DFT results

rhombohedral Pd2Sc2Sn in R-3m
functional: r²SCAN
imaginary dielectric function ε2 (interband only) at 0.5 eV: 32
imaginary dielectric function ε2 (interband only) at 0.75 eV: 41
imaginary dielectric function ε2 (interband only) at 1 eV: 33
imaginary dielectric function ε2 (interband only) at 1.25 eV: 23
imaginary dielectric function ε2 (interband only) at 1.5 eV: 24
imaginary dielectric function ε2 (interband only) at 2 eV: 21

orthorhombic La2NiPdSi4 in Amm2
functional: r²SCAN
imaginary dielectric function ε2 (interband only) at 3 eV: 12
imaginary dielectric function ε2 (interband only) at 5 eV: 8.8

monoclinic Hf3Pd4Sc in Pm
functional: r²SCAN
imaginary dielectric function ε2 (interband only) at 3 eV: 8.9
imaginary dielectric function ε2 (interband only) at 5 eV: 9.9

hexagonal AcAl3Pd2 in P6/mmm
functional: r²SCAN
imaginary dielectric function ε2 (interband only) at 0.5 eV: 29
imaginary dielectric function ε2 (interband only) at 0.75 eV: 19
imaginary dielectric function ε2 (interband only) at 1 eV: 16
imaginary dielectric function ε2 (interband only) at 1.25 eV: 16
imaginary dielectric function ε2 (interband only) at 1.5 eV: 16
imaginary dielectric function ε2 (interband only) at 2 eV: 20

rhombohedral Mg15Y2Zn2 in R-3m
functional: r²SCAN
imaginary dielectric function ε2 (interband only) at 3 eV: 8.0
imaginary dielectric function ε2 (interband only) at 5 eV: 1.6

hexagonal GeN2SbTi4 in P-6m2
functional: r²SCAN
imaginary dielectric function ε2 (interband only) at 3 eV: 11
imaginary dielectric function ε2 (interband only) at 5 eV: 9.7

monoclinic GeLa4Sb2Te in P2/m
functional: r2SCAN+rVV10
imaginary dielectric function ε2 (interband only) at 0.5 eV: 26
imaginary dielectric function ε2 (interband only) at 0.75 eV: 15
imaginary dielectric function ε2 (interband only) at 1 eV: 11
imaginary dielectric function ε2 (interband only) at 1.25 eV: 11
imaginary dielectric function ε2 (interband only) at 1.5 eV: 10
imaginary dielectric function ε2 (interband only) at 2 eV: 8.8

BiPdTe in Pmn21
functional: r2SCAN+rVV10
imaginary dielectric function ε2 (interband only) at 0.5 eV: 35
imaginary dielectric function ε2 (interband only) at 0.75 eV: 31
imaginary dielectric function ε2 (interband only) at 1 eV: 23
imaginary dielectric function ε2 (interband only) at 1.25 eV: 27
imaginary dielectric function ε2 (interband only) at 1.5 eV: 27
imaginary dielectric function ε2 (interband only) at 2 eV: 25

orthorhombic CHf3In in Cmcm
functional: r²SCAN
imaginary dielectric function ε2 (interband only) at 3 eV: 11
imaginary dielectric function ε2 (interband only) at 5 eV: 8.3

hexagonal Al2LaNi3 in P6/mmm
functional: r²SCAN
imaginary dielectric function ε2 (interband only) at 0.5 eV: 58
imaginary dielectric function ε2 (interband only) at 0.75 eV: 41
imaginary dielectric function ε2 (interband only) at 1 eV: 28
imaginary dielectric function ε2 (interband only) at 1.25 eV: 22
imaginary dielectric function ε2 (interband only) at 1.5 eV: 17
imaginary dielectric function ε2 (interband only) at 2 eV: 11

orthorhombic Ir2Sc7Te2 in Imm2
functional: r²SCAN
imaginary dielectric function ε2 (interband only) at 3 eV: 11
imaginary dielectric function ε2 (interband only) at 5 eV: 7.9

rhombohedral Pd2PtSr in R-3m
functional: r²SCAN
imaginary dielectric function ε2 (interband only) at 0.5 eV: 46
imaginary dielectric function ε2 (interband only) at 0.75 eV: 43
imaginary dielectric function ε2 (interband only) at 1 eV: 46
imaginary dielectric function ε2 (interband only) at 1.25 eV: 40
imaginary dielectric function ε2 (interband only) at 1.5 eV: 26
imaginary dielectric function ε2 (interband only) at 2 eV: 20

tetragonal Nb2RuV in P4/mmm
functional: r²SCAN
imaginary dielectric function ε2 (interband only) at 3 eV: 24
imaginary dielectric function ε2 (interband only) at 5 eV: 15

tetragonal Pd9Sb2Sr in I41/amd
functional: r²SCAN
imaginary dielectric function ε2 (interband only) at 0.5 eV: 86
imaginary dielectric function ε2 (interband only) at 0.75 eV: 49
imaginary dielectric function ε2 (interband only) at 1 eV: 31
imaginary dielectric function ε2 (interband only) at 1.25 eV: 31
imaginary dielectric function ε2 (interband only) at 1.5 eV: 26
imaginary dielectric function ε2 (interband only) at 2 eV: 18

tetragonal Al2Cu2Zr in P4/nmm
functional: r²SCAN
imaginary dielectric function ε2 (interband only) at 3 eV: 15
imaginary dielectric function ε2 (interband only) at 5 eV: 10

La2Rh4AuSn3 in P-4m2
functional: r²SCAN
imaginary dielectric function ε2 (interband only) at 3 eV: 9.6
imaginary dielectric function ε2 (interband only) at 5 eV: 6.2

LaNbRuGe2 in I-4m2
functional: r²SCAN
imaginary dielectric function ε2 (interband only) at 3 eV: 16
imaginary dielectric function ε2 (interband only) at 5 eV: 8.3

SrCa2LaIn4 in R-3m
functional: r²SCAN
imaginary dielectric function ε2 (interband only) at 3 eV: 7.5
imaginary dielectric function ε2 (interband only) at 5 eV: 4.5

NbMnCo in Imma
functional: r²SCAN
imaginary dielectric function ε2 (interband only) at 0.5 eV: 87
imaginary dielectric function ε2 (interband only) at 0.75 eV: 51
imaginary dielectric function ε2 (interband only) at 1 eV: 39
imaginary dielectric function ε2 (interband only) at 1.25 eV: 44
imaginary dielectric function ε2 (interband only) at 1.5 eV: 41
imaginary dielectric function ε2 (interband only) at 2 eV: 31

Hg4CdF12 in I4/mmm
functional: r²SCAN
imaginary dielectric function ε2 (interband only) at 0.5 eV: 4.4
imaginary dielectric function ε2 (interband only) at 0.75 eV: 3.6
imaginary dielectric function ε2 (interband only) at 1 eV: 1.2
imaginary dielectric function ε2 (interband only) at 1.25 eV: 0.45
imaginary dielectric function ε2 (interband only) at 1.5 eV: 0.14
imaginary dielectric function ε2 (interband only) at 2 eV: 0.68

La3Ni2Sn3 in Cmcm
functional: r²SCAN
imaginary dielectric function ε2 (interband only) at 0.5 eV: 39
imaginary dielectric function ε2 (interband only) at 0.75 eV: 33
imaginary dielectric function ε2 (interband only) at 1 eV: 25
imaginary dielectric function ε2 (interband only) at 1.25 eV: 19
imaginary dielectric function ε2 (interband only) at 1.5 eV: 19
imaginary dielectric function ε2 (interband only) at 2 eV: 18

orthorhombic MoTi6Zn5 in Cmmm
functional: r²SCAN
imaginary dielectric function ε2 (interband only) at 0.5 eV: 35
imaginary dielectric function ε2 (interband only) at 0.75 eV: 32
imaginary dielectric function ε2 (interband only) at 1 eV: 31
imaginary dielectric function ε2 (interband only) at 1.25 eV: 28
imaginary dielectric function ε2 (interband only) at 1.5 eV: 29
imaginary dielectric function ε2 (interband only) at 2 eV: 23

Ca3PdAl3 in C2/m
functional: r²SCAN
imaginary dielectric function ε2 (interband only) at 3 eV: 4.7
imaginary dielectric function ε2 (interband only) at 5 eV: 4.5

1T-HfTe2 in P-3m1
functional: r2SCAN+rVV10
imaginary dielectric function ε2 (interband only) at 3 eV: 4.4
imaginary dielectric function ε2 (interband only) at 5 eV: 8.6